Calculated properties

DFT (r2SCAN) predicts that an As–H defect pair (As_{B}–H_{i}) in c-boron monoarsenide (charge 0, C3v symmetry, local vibrational mode: the highest of 2, mainly a stretch of As-H) has an isotope shift of the harmonic wavenumber (D in place of the defect's H) of -540.2 cm-1 and a harmonic H/D wavenumber ratio (D in place of the defect's H) of 1.408.